Calculated properties

Calculations on D022 TaAl3 (I4/mmm) (+2% biaxial strain in the (001) plane) with DFT (PBEsol) yield a density of states within about 0.2 eV of the Fermi energy of 0.178 states/eV per atom, a mean Fermi velocity ⟨v_F⟩ of 3.115 10⁵ m/s, a strain-induced change in total energy of 12.37 meV per atom and a direction-averaged in-plane stress σ_ip (positive for tension) of 6.098 GPa. With HSEsol+SOC, we obtain for trigonal PdAu (#156) a density of states within about 0.2 eV of the Fermi energy of 0.547 states/eV per atom and a mean Fermi velocity ⟨v_F⟩ of 5.147 10⁵ m/s.